Formula	System	Theory	Remark	Result
Si-Ge bond breaking by HF(aq) in SiGe modeled as a Si(OH)3-GeH3 cluster	3 additional explicit water molecules, 1 M etchant, associative mechanism	PBE0-D3(BJ)/SMD//B3LYP-D4	this method missed its lab check	Gibbs free energy of the reactant complex relative to the separated reactants at 25 °C 16.1 kJ mol⁻¹; ΔG_TS1 vs. isolated reactants (Si–F bond making plus 2 H transfers, T = 25 °C) 54.5 kJ mol⁻¹; ΔG of the first intermediate (adduct) vs. separated reactants at 25 °C 37.5 kJ mol⁻¹; relative free energy of TS2 at 25 °C (Si-Ge cleavage, separated reactants taken as zero) 55.2 kJ mol⁻¹; second-intermediate free energy referenced to the free reactants (bond broken, entering group bonded to the centre, 25 °C) 31.8 kJ mol⁻¹; Gibbs free energy of the product complex relative to the separated reactants at 25 °C -79.9 kJ mol⁻¹
aqueous-phase F⁻ attack that cleaves the Si–N bond of the SiN_x model cluster SiH(OH)2-NHSiH3	3 additional explicit water molecules, 1 M etchant, associative mechanism	ωB97M-V/SMD//B3LYP-D4	this method missed its lab check	Gibbs free energy of the reactant complex relative to the separated reactants at 25 °C 21.0 kJ mol⁻¹; ΔG of TS1 for Si-F bond formation at 25 °C with respect to the separate reactants 32.8 kJ mol⁻¹; ΔG of the first intermediate (adduct) vs. separated reactants at 25 °C 29.0 kJ mol⁻¹; relative free energy of the second transition structure (H transfer) at 25 °C, with the sum of the isolated reactants set to zero 64.1 kJ mol⁻¹; ΔG(separated reactants → adduct Int2) at 25 °C 52.7 kJ mol⁻¹; Gibbs free energy of the product complex relative to the separated reactants at 25 °C 1.7 kJ mol⁻¹